Calculated properties

r2SCAN+rVV10 predicts that K3PaPu2Se6 in C2/m, No. 12 has a μ_Pa of 1.10 μB and a μ_Pu of 5.10 μB.
r2SCAN+rVV10 gives TlAgBaI4 in P2_1/m, No. 11 a shortest Ag–I distance of 2.76 Å, a shortest Ba–I distance of 3.43 Å and a shortest Tl–I distance of 3.43 Å.